Calculated properties

compound & space group & system & theory & remark & E$_{form}$ [eV] \\
\hline
InGa4AlP6 & P1 & neutral In interstitial, 24-atom cell, from the pure elements & DFT-r2SCAN & doubtful: it includes the strain energy of another functional's geometry & 3.91 \\
NiTe$_2$ & Pa-3 & neutral missing Ni atom ($\mathrm{v_{Ni}}$), 24-atom cell, Te-rich & DFT-r2SCAN & doubtful: it includes the strain energy of another functional's geometry & 0.23 \\
rutile-type VF$_2$ & - & neutral interstitial C ($\mathrm{C_{i}}$), 24-atom cell, V-rich & DFT-PBE & - & 2.41 \\
Nb$_2$LiNaO$_6$ & R3 & neutral antisite Na on the Li sublattice ($\mathrm{Na_{Li}}$), 40-atom cell, from the pure elements & DFT-PBE & - & 0.25 \\
Al$_2$AsSb & P-4m2 & neutral antisite Sb on the As sublattice ($\mathrm{Sb_{As}}$), 32-atom cell, from the pure elements & DFT-PBE & - & 0.64 \\
GeSiO$_4$ & Cmmm & neutral missing Ge atom ($\mathrm{v_{Ge}}$), under +2% of biaxial strain in the (001) plane ({001} on the underlying tetragonal axes), 24-atom cell, from the pure elements & rSCAN & doubtful: it includes the strain energy of another functional's geometry & 11.49 \\
GaAl$_3$As$_3$Bi & R3m & neutral missing Ga atom ($\mathrm{v_{Ga}}$), 32-atom cell, from the pure elements & DFT-PBEsol & - & 2.69 \\
HfZrGe2S2 & P4mm & neutral S-on-Ge antisite, 24-atom cell, from the pure elements & TPSS & doubtful: it includes the strain energy of another functional's geometry & 0.31 \\
wurtzite BeO & P6$_3$mc & neutral missing O atom ($\mathrm{v_{O}}$), 36-atom cell, Be-rich & DFT (LDA) & doubtful: it includes the strain energy of another functional's geometry & 1.92 \\
SiGe & P2$_1$/m & neutral missing Ge atom ($\mathrm{v_{Ge}}$) (next to 3 Ge and 1 Si), under +2% of biaxial strain in the (001) plane ({110} on the underlying cubic axes), 64-atom cell, Ge-rich & DFT-PBE & doubtful: it includes the strain energy of another functional's geometry & 2.74 \\
Al$_2$CuCo & P4/mmm & neutral antisite Cu on the Co sublattice ($\mathrm{Cu_{Co}}$), 32-atom cell, from the pure elements & SevenNet-l3i5 (machine-learned potential) & doubtful: it relaxed to a cell whose proportions differ from the given one's by over 8% & 0.88 \\
AlZr$_2$ & I4/mcm & neutral missing Al atom ($\mathrm{v_{Al}}$), under -0.8% of biaxial strain in the (001) plane, 24-atom cell, Zr-rich & DFT-PBEsol & - & 1.34 \\
HfSi5N8 & I-4 & neutral N interstitial, 28-atom cell, from the pure elements & DFT-PBEsol & - & 2.45 \\
hexagonal TaB$_2$ & - & neutral native B interstitial ($\mathrm{B_{i}}$), 24-atom cell, B-rich & SevenNet-0 (machine-learned potential) & - & 3.31 \\
Pb2SnS2Te & P3m1 & neutral S-on-Sn antisite, 24-atom cell, from the pure elements & DFT-PBEsol & doubtful: it includes the strain energy of another functional's geometry & 1.70 \\
ZnCd$_3$S$_2$Te$_2$ & Cmm2 & neutral antisite Cd on the Te sublattice ($\mathrm{Cd_{Te}}$), 32-atom cell, from the pure elements & DFT (LDA) & doubtful: it includes the strain energy of another functional's geometry & 2.28 \\